DFT results

crystal, symmetry, method, result
C9H8AgN5O3S2, "P21, monoclinic", r2SCAN+rVV10, mean net atomic charge of Ag from Bader analysis 0.63 e; mean net atomic charge of C from Bader analysis 0.45 e; mean net atomic charge of O from Bader analysis -0.57 e; mean net atomic charge of N from Bader analysis -0.86 e; mean net atomic charge of H from Bader analysis 0.12 e; mean net atomic charge of S from Bader analysis 0.17 e
K3CrPu3S8, R-3m, r2SCAN+rVV10, mean net atomic charge of K from Bader analysis 0.81 e; mean net atomic charge of Cr from Bader analysis 1.43 e; mean net atomic charge of Pu from Bader analysis 1.87 e; mean net atomic charge of S from Bader analysis -1.19 e